| crystal | space group | method | CIE L* | color coordinate a* | CIELAB b* (+ yellow, − blue) | C*ab |
|---|---|---|---|---|---|---|
| Y3Pd4Zn2 | C2/m | r2SCAN | 77 | 7 | 5 | 9 |
| Ba3Zn4Al4 | I-43m | r2SCAN | 79 | -2 | -1 | 2 |